{"formula": "Sc3Ru3BP2", "sg": "P-62m", "case": "(10-10) surface, 5.6 Å film", "xc": "r²SCAN", "work function Φ [eV]": 3.58}
{"formula": "Y2Cs2S3Te", "sg": "#156", "case": "(11-20) surface plane, 4.1 Å thick", "xc": "PET-OMAD-S (machine-learned potential)", "surface formation energy [J/m²]": 0.35}
{"formula": "Zn3Cd2S2Se3", "sg": "#44", "case": "Sb substitutional on Zn (Sb_Zn) (next to 2 S and 2 Se), site fraction 1/9", "xc": "HSE", "remark": "doubtful: it includes the strain energy of another functional's geometry", "substitutional energy [eV]": 3.42}
{"formula": "Zn2CdSTe2", "sg": "#156", "case": "(11-20) surface plane, 8.5 Å thick", "xc": "PBEsol+D3(BJ)", "remark": "doubtful: it includes the strain energy of another functional's geometry", "surface formation energy [J/m²]": 0.59}
{"formula": "MoWTa4", "sg": "#123", "case": "(110) surface plane, 4.5 Å thick", "xc": "r²SCAN", "computed E_gap [eV]": 0.00}
{"formula": "AuCs4HCl2", "sg": "#10", "case": "S substitutional on Cl (S_Cl) (site 1 of 2), site fraction 1/8", "xc": "HSE", "substitutional energy [eV]": 3.22}
{"formula": "Cr2Zr3N5", "sg": "#12", "case": "neutral Zr vacancy (V_Zr) (site 1 of 2), calculated in a cell of 30 atoms", "xc": "r²SCAN", "N(E) within ~0.4 eV of EF [states/eV per atom]": 0.248, "spin polarization ratio near the Fermi energy [%]": -9.13, "total spin moment per cell [μB]": 13.49, "maximum local spin moment [μB]": 2.440}
{"formula": "ZrBi", "sg": "P4/nmm", "case": "(001) surface, 12.5 Å film", "xc": "r²SCAN", "N(E) within ~0.2 eV of EF [states/eV per atom]": 0.574}
{"formula": "GaIn4N5", "sg": "#82", "case": "Si substitutional on N (Si_N) (next to 4 In), site fraction 1/15", "xc": "r²SCAN", "computed energy gap between occupied and unoccupied states [eV]": 0.000}
{"formula": "Sr4PSbI2", "sg": "P2/m", "xc": "r²SCAN", "lattice parameter a [Å]": 8.149, "b lattice parameter [Å]": 4.687, "c-axis lattice parameter [Å]": 8.327}
{"formula": "Cu2SiSe3", "sg": "#36", "xc": "GGA-PBEsol", "electron band mass [m₀]": 0.08}
{"formula": "Al5NP4", "sg": "#82", "case": "neutral P on the Al site (P_Al) (next to 4 P), calculated in a cell of 30 atoms", "xc": "RS-DDH", "remark": "doubtful: the moment doesn't fit the electron count, so bands are partly filled on this k-mesh", "computed widest gap in the density of states around EF [eV]": 1.713, "computed energy gap between occupied and unoccupied states [eV]": 0.000, "total spin moment per cell [μB]": 0.746, "maximum local spin moment [μB]": 0.073}
{"formula": "Ga3AgCa2Ge4", "sg": "#21", "case": "Sn substitutional on Ga (Sn_Ga) (4-fold site), site fraction 1/9", "xc": "GGA-PBEsol", "mean dopant–neighbour distance over the 4 closest atoms [Å]": 2.829, "ΔV/V (per-atom volumes) [%]": 1.855}
{"formula": "YS2 (yttrium disulfide)", "sg": "#14", "case": "(001) surface plane, 11.6 Å thick", "xc": "GGA-PBEsol", "CBM depth below vacuum [eV]": 3.93}
{"formula": "InAg2CuP2O8", "sg": "#12", "xc": "MACE-MPA-0 (machine-learned potential)", "ΔEf [eV per atom]": -1.64}
{"formula": "AlGa5NP5", "sg": "#6", "case": "In substitutional on Ga (In_Ga) (site 4 of 5), site fraction 1/10", "xc": "r²SCAN+D3(BJ)-ATM", "substitutional energy [eV]": 0.58}